We ran r²SCAN on rhombohedral Sc<sub>4</sub>GaAl<sub>3</sub> (space group R-3m) and found that its optical reflectivity R at 450 nm is 55 %, its optical reflectivity R at 550 nm is 60 %, its optical reflectivity R at 633 nm is 61 % and its optical reflectivity R at 650 nm is 61 %. When orthorhombic YZn<sub>2</sub>Ge<sub>2</sub> (space group Cmcm) is calculated with r²SCAN, the optical reflectivity R at 450 nm is 55 %, the optical reflectivity R at 550 nm is 56 %, the optical reflectivity R at 633 nm is 55 % and the optical reflectivity R at 650 nm is 55 %.